With HSE, we obtain for In2GaAs3 [C2/m] a density of states within about 0.4 eV of the Fermi level of 0.253 states/eV per atom.